DFT results

Σ37 (610)[001] symmetric tilt grain boundary in fcc Rh; r2SCAN; nearest-neighbor Rh-Rh distance (shortest) 2.30 Å